Simulation summary

Calculations on SnCs2I2Br4 (space group I4/mmm) with r²SCAN yield a G of 6 GPa and a tensile modulus of 15 GPa.